DFT results

r2SCAN run on NiSc4N4 (space group I4/mmm) finished: total magnetic moment per atom = 0.00 μ_B/atom
r2SCAN+D4 run on Nb2V (space group P-3m1) finished: total magnetic moment per atom = 0.31 μ_B/atom
HSE06 run on ZnInGaGeAs4 (space group I-4) finished: total magnetic moment per atom = 0.00 μ_B/atom
r2SCAN+U+rVV10 run on IrV3O9 (space group C2/c) finished: total magnetic moment per atom = 0.00 μ_B/atom
r2SCAN run on NaSc4B4O2N (space group P-3m1) finished: total magnetic moment per atom = 0.00 μ_B/atom
r2SCAN run on Sc2FeCu (space group Fm-3m) finished: total magnetic moment per atom = 0.00 μ_B/atom
r2SCAN run on FeB4 (space group Pnnm) (remark: the magnetic order is undecided) finished: total magnetic moment per atom = 0.04 μ_B/atom
r2SCAN run on ScAs (space group P63/mmc) finished: total magnetic moment per atom = 0.00 μ_B/atom
r2SCAN run on MoRe3B4 (space group P-3m1) finished: total magnetic moment per atom = 0.00 μ_B/atom
r2SCAN run on Fe4GaGeTe3 (space group P-3m1) (remark: the magnetic order is undecided) finished: total magnetic moment per atom = 0.00 μ_B/atom
r2SCAN run on Li3Ni7TiO11 (space group Cm) (remark: the magnetic order is undecided) finished: total magnetic moment per atom = 0.05 μ_B/atom
r2SCAN+D4 run on LiSiS (space group R-3m) finished: total magnetic moment per atom = 0.00 μ_B/atom
r2SCAN run on ScAsO4 (space group Cmcm) finished: total magnetic moment per atom = 0.00 μ_B/atom
r2SCAN run on antiperovskite Co4N finished: total magnetic moment per atom = 1.37 μ_B/atom
r2SCAN run on Mg3B5C (space group P-62m) finished: total magnetic moment per atom = 0.00 μ_B/atom
r2SCAN run on AgCoPtO4 (space group Imma) finished: total magnetic moment per atom = 0.00 μ_B/atom
PBEsol run on KLa5Ti5O18 (space group R3) finished: total magnetic moment per atom = 0.00 μ_B/atom
r2SCAN+rVV10 run on In5As3P2 (space group C2) finished: total magnetic moment per atom = 0.00 μ_B/atom
r2SCAN run on La2PdThO6 (space group P4/mmm) finished: total magnetic moment per atom = 0.00 μ_B/atom
r2SCAN+rVV10 run on Sc2TcAl (space group Fm-3m) finished: total magnetic moment per atom = 0.00 μ_B/atom
r2SCAN run on Hf2SnO2 (space group I4/mmm) finished: total magnetic moment per atom = 0.00 μ_B/atom
r2SCAN run on TlPb6BiNiSi6O21 (space group R32) (remark: the magnetic order is undecided) finished: total magnetic moment per atom = 0.00 μ_B/atom
r2SCAN run on FeGaN2 (space group Pna21) finished: total magnetic moment per atom = 0.00 μ_B/atom
r2SCAN+U run on Cu5ZnPt2O8 (space group Immm) (remark: the magnetic order is undecided) finished: total magnetic moment per atom = 0.06 μ_B/atom
r2SCAN run on CaYIr3Ga (space group R3m) finished: total magnetic moment per atom = 0.00 μ_B/atom
r2SCAN run on ScTiRuRh (space group F-43m) finished: total magnetic moment per atom = 0.00 μ_B/atom
r2SCAN run on MgRuSn4 (space group I4/mcm) finished: total magnetic moment per atom = 0.00 μ_B/atom
r2SCAN run on Co7Pt (space group Fm-3m) finished: total magnetic moment per atom = 1.73 μ_B/atom
r2SCAN run on BaPt2Ag (space group R-3m) finished: total magnetic moment per atom = 0.00 μ_B/atom
r2SCAN run on AlSI (space group P213) finished: total magnetic moment per atom = 0.00 μ_B/atom
r2SCAN+rVV10 run on BaCdTe2 (space group P3m1) finished: total magnetic moment per atom = 0.00 μ_B/atom
r2SCAN run on YNbB4 (space group P6/mmm) finished: total magnetic moment per atom = 0.00 μ_B/atom